Simulation summary

Calculations on the nearest metal to an H on metal at an O vacancy holding one H (charge -1; with two electrons trapped on metals) in a-InGaZnO (In:Ga:Zn = 1:1:2) with LAK ΔSCF on r²SCAN geometries (remark: not checked against measurements; a learned potential made the glass; without the cell's charged background, about 0.2 eV higher per unit of positive charge; most sites may ionize in a larger cell; most sites include a lasting rearrangement of the glass; most sites are probably less stable than at charge +1) yield a mean Zn 2p core-level binding-energy shift over 7 Zn sites (relative to the Zn mean in the defect-free film) of 0.16 eV, a minimum Zn 2p core-level binding-energy shift over 7 Zn sites (relative to the Zn mean in the defect-free film) of -0.31 eV and a XPS binding-energy shift of Zn 2p from the zinc average in the defect-free film (highest value among 7 sites where the probed atom is Zn) of 0.49 eV.
Calculations on an antiparallel bilayer of HfSe2 in AbC CbA stacking (at +2% biaxial strain, sites lettered from the bottom, anions in capitals) with LDA (remark: not checked against measurements) yield an energy difference relative to the AbC AcB stacking configuration of 56.85 meV per unit cell and a d_int (distance between the layers' facing atomic planes) of 3.513 angstrom.
Calculations on an isolated Co atom on 2×1-reconstructed Si(100) with each dimer atom capped by one H with transition-state theory on HSE06//r²SCAN+rVV10 with r²SCAN+rVV10's prefactor (remark: the same calculation in r2SCAN+rVV10 missed its lab check on barriers; it lies within the top layers, so is no ordinary adatom) yield a jump rate per path along the easiest diffusion direction at 25 °C of 7.3e-11 s⁻¹, a jump rate per path along the easiest diffusion direction at 100 °C of 3.5e-06 s⁻¹, a jump rate per path along the easiest diffusion direction at 250 °C of 0.79 s⁻¹ and a jump rate per path along the easiest diffusion direction at 400 °C of 730 s⁻¹.
With r²SCAN with HSE06 band edges, we obtain for Ru on Nb's site in ferroelectric LiNbO3 (space group R3c) a zero-phonon line (ZPL) for hole capture at q = -1 of 3.19 eV, a Franck–Condon shift for hole capture at charge -1 of 0.77 eV, an average phonon energy for hole capture in charge state -1 of 81 meV, a lower bound to the Huang-Rhys S factor for hole capture at a centre in charge state -1 of 9.5, a classical hole capture barrier (q = -1) of 1.88 eV and an emission bandwidth at 300 K for hole capture by a center of charge -1 of 0.62 eV.
With r²SCAN+rVV10, we obtain for 5-atom Re cluster on the W(110) surface (lowest flat-lying form) a r_min(Re-Re) within the cluster of 2.49 angstrom, a closest contact with a surface W atom of 2.40 angstrom, a cluster charge by Bader (QTAIM) partitioning of -1.92 e, a net Hirshfeld spin moment of the cluster of 0.0 μ_B and a cluster/support interaction energy with the isolated cluster kept at its adsorbed geometry (positive for attraction) of 23.25 eV.
Calculations on the gas-phase reaction Si(nPr)(OMe)3 + HF → Si(nPr)F(OMe)2 + MeOH with transition-state theory on r²SCAN-D4//PBE0-D3(BJ) (remark: not checked against measurements; the barrier from the reactants' complex may be much higher) yield a log10 of the pseudo-first-order rate coefficient (s⁻¹) at 200 °C under 100 Pa of the co-reactant of -2.8, a log10 of the pseudo-first-order rate coefficient (s⁻¹) at 300 °C under 100 Pa of the co-reactant of -1.9 and a log10 of the pseudo-first-order rate coefficient (s⁻¹) at 400 °C under 100 Pa of the co-reactant of -1.3.
Calculations on the hydrolytic cleavage of the Si-Si bond of SiF3-Si(SiH3)3 in liquid water (cluster model for Si) (3 further explicit waters, in pure water, associative path) with ωB97M-V/SMD//B3LYP-D4 (remark: this method missed its lab check) yield a Gibbs energy of activation at 25 °C taken as the largest increase from the reactants or any preceding minimum of 69.1 kJ mol⁻¹ and a log10 of the per-bond transition state theory rate in s⁻¹ at 25 °C in pure H2O of 0.7.
With rev-vdW-DF2, we obtain for acetylacetonate release SiH3OC(CH3)(CHC(CH3)(O))* → acac* + SiH3* on mixed Co/Si-terminated CoSi(100) (acac: acetylacetonate) (remark: this method missed its lab check; a lower, chelated state may have been missed; it probably has a faster way to split) an Ea from the adsorbed reactant of 1.09 eV.